{"compound": "monoclinic BiCrS2", "space_group": "P2/c", "method": "r2SCAN", "E_form [eV per atom]": -0.76}